First-principles data

Q: What does r2SCAN molecular dynamics give for the recoil ejection of HfCl from the surface of amorphous HfO2 (6.7 OH per nm²) after substitution of Cl for OH at 3.3 per nm² (outward-normal kick to the whole HfCl group incl. shared ligands, 5 Hf-O, 1 Hf-Cl and 1 Cl-Hf bonds to the surface, Hf 3.39 Å below the highest atom, 1.19 nm² cell, 0 K, one trajectory, 14.33 eV recoil, departing fragment = kicked atoms plus ligands that stayed on them, minus any that broke away) (remark: may be off, as the trajectory didn't conserve energy well; a learned potential made the glass)?
A: The μ of the departing fragment within its integration spheres at 178.3 fs is 0.00 μ_B, the μ of the departing fragment within its integration spheres at 232.09 fs is 0.00 μ_B, the μ of the departing fragment within its integration spheres at 352.27 fs is 0.00 μ_B, the μ of the departing fragment within its integration spheres at 460.23 fs is 0.00 μ_B and the μ of the departing fragment within its integration spheres at 549.28 fs is 0.00 μ_B.